Calculated properties

gas-phase dissociative ionization e⁻ + SnCl2(NCMe) → SnCl2⁺ + MeCN + 2 e⁻, NCMe: acetonitrile
functional: r²SCAN-D4//ωB97X-D3(BJ)
remark: not checked against measurements
minimum energy thermochemically required for the reaction at 0 K: 10.45 eV

gas-phase dissociative electron attachment e⁻ + SiBr(NMe2)3 → SiBr(NMe2)2⁻ + NMe2
functional: B2GP-PLYP-D3(BJ)//ωB97X-D3(BJ)
remark: not checked against measurements
minimum energy thermochemically required for the reaction at 0 K: 2.45 eV

gas-phase ion-pair formation e⁻ + ZnMe(dmp) → Zn(dmp)⁺ + CH3⁻ + e⁻, dmp: 3-dimethylaminopropyl
functional: B2GP-PLYP-D3(BJ)//ωB97X-D3(BJ)
remark: not checked against measurements
minimum energy thermochemically required for the reaction at 0 K: 8.74 eV

OH⁻ + CF₃CO fragmentation channel in DEA to gaseous CF₃COOH, parent molecule: trifluoroacetic acid
functional: PBE0-D3(BJ)//ωB97X-D3(BJ)
remark: not checked against measurements
minimum energy thermochemically required for the reaction at 0 K: 3.06 eV

the gas-phase dissociative ionization e⁻ + CdH2 → CdH⁺ + H + 2 e⁻
functional: CCSD(T)//ωB97X-D3(BJ)
remark: not checked against measurements
minimum energy thermochemically required for the reaction at 0 K: 10.61 eV

gas-phase dissociative ionization e⁻ + SnMe(OMe)3 → SnMe(OMe)2⁺ + OCH3 + 2 e⁻
functional: r²SCAN-D4//ωB97X-D3(BJ)
remark: not checked against measurements
minimum energy thermochemically required for the reaction at 0 K: 10.06 eV

gas-phase electron-impact dissociative ionization Mo(allyl) + e⁻ → Mo⁺ + allyl + 2e⁻
functional: ωB97M-V//ωB97X-D3(BJ)
remark: not checked against measurements
minimum energy thermochemically required for the reaction at 0 K: 8.68 eV

process SnFI₂(g) + e⁻ → SnI₂⁺(g, rearranged) + F(g) + 2e⁻
functional: PBE0-D3(BJ)//ωB97X-D3(BJ)
remark: not checked against measurements
minimum energy thermochemically required for the reaction at 0 K: 11.73 eV

gas-phase DEA pathway of Co(CO)₂(NO)(N₂) with Co(CO)(NO)(N₂)⁻ as the ionic fragment and CO as the neutral fragment
functional: r²SCAN-D4//ωB97X-D3(BJ)
remark: not checked against measurements; the double hybrid and the other functionals disagree
minimum energy thermochemically required for the reaction at 0 K: -0.13 eV

gas-phase ion-pair formation e⁻ + GeMe3Et → GeMe3⁺ + C2H5⁻ + e⁻
functional: PBE0-D3(BJ)//ωB97X-D3(BJ)
remark: not checked against measurements
minimum energy thermochemically required for the reaction at 0 K: 9.80 eV

dissociative (e,2e) reaction of gas-phase SbI yielding Sb⁺ and atomic I
functional: B2GP-PLYP-D3(BJ)//ωB97X-D3(BJ)
remark: not checked against measurements; an atom's spin-orbit lowering may be too small
minimum energy thermochemically required for the reaction at 0 K: 10.70 eV

gas-phase dissociative ionization e⁻ + CF3CH2 → CH2=CF2 + F⁺ + 2 e⁻, parent molecule: 2,2,2-trifluoroethyl radical
functional: ωB97M-V//ωB97X-D3(BJ)
remark: not checked against measurements
minimum energy thermochemically required for the reaction at 0 K: 20.06 eV

gas-phase electron-impact dissociative ionization SnCl(NH₂)₃ + e⁻ → NH₂⁺ + SnCl(NH₂)₂ + 2e⁻
functional: ωB97M-V//ωB97X-D3(BJ)
remark: not checked against measurements
minimum energy thermochemically required for the reaction at 0 K: 14.21 eV

gas-phase dissociative electron attachment e⁻ + AsMe2Ph → AsMePh + CH3⁻
functional: ωB97M-V//ωB97X-D3(BJ)
remark: not checked against measurements
minimum energy thermochemically required for the reaction at 0 K: 2.60 eV

gas-phase ion-pair dissociation e⁻ + ZrCl₂I → ZrClI⁺ + Cl⁻ + e⁻
functional: ωB97M-V//ωB97X-D3(BJ)
remark: not checked against measurements
minimum energy thermochemically required for the reaction at 0 K: 8.77 eV

dissociative attachment process e + V(O)H₃ → H⁻ + V(O)H₂ in the gas phase
functional: PBE0-D3(BJ)//ωB97X-D3(BJ)
remark: not checked against measurements
minimum energy thermochemically required for the reaction at 0 K: 1.37 eV